| Compound | Space group | Case | Functional | Result |
|---|---|---|---|---|
| Au$_2$Ag$_2$Ta$_3$ | I4/mmm | - | r²SCAN | ΔE$_f$ -0.07 eV/atom |
| CuNb$_3$C$_2$S$_2$ | P3m1 | - | r²SCAN | bulk modulus 199 GPa |
| AlSbO$_3$ | R-3 | - | G0W0 from r2SCAN | calculated QP gap at the G0W0 level 4.99 eV |
| CaNi2As2 | I4/mmm | (102) surface, no spin | r²SCAN | vacuum work function 4.26 eV |
| Lu3Ni7B2 | P63/mmc | (10-12) surface, no spin | r²SCAN | surface energy per unit area 2.08 J/m² |
| TaHf$_4$C$_4$N | I4/m | - | r²SCAN | bulk modulus 271 GPa |
| corundum-type gallia | - | - | HSE | magnetic moment 0.00 μB per atom |
| HfAlLi$_3$O$_5$ | Cm | neutral vacancy on the O sublattice, O-rich | r²SCAN | formation energy 7.03 eV |